DFT results

Within DFT (PBE), Co₅NiCu₂ (space group P2/m) (remark: doubtful: it includes the strain energy of another functional's geometry) is found to have an energy of mixing from Ni3Cu and Co3Cu in the R-3m structure of 11.19 meV/atom.